DFT results

crystal, case, method, remark, result
gaseous Fe(NO), name: nitrosyliron, r2SCAN-D4//ωB97X-D3(BJ), not checked against measurements; a ground state's spin is unsure, VIE 7.34 eV; AIE 7.17 eV; electron affinity (vertical) 1.26 eV; electron affinity E(optimized neutral) − E(optimized anion) 1.29 eV
gaseous AlEtCl2, name: dichloro(ethyl)aluminium, B2GP-PLYP-D3(BJ)//ωB97X-D3(BJ), -, VIE 10.51 eV; AIE 9.49 eV